RbAgSeTe2 [C2/c] | WC | mean density of states in a window of roughly ±0.4 eV centred on E_F: 0.272 states/eV per atom
BaTeS2 [P4mm] | r2SCAN meta-GGA | mean density of states in a window of roughly ±0.4 eV centred on E_F: 0.149 states/eV per atom | maximum zone-centre vibrational frequency of the computational cell: 251.0 cm^-1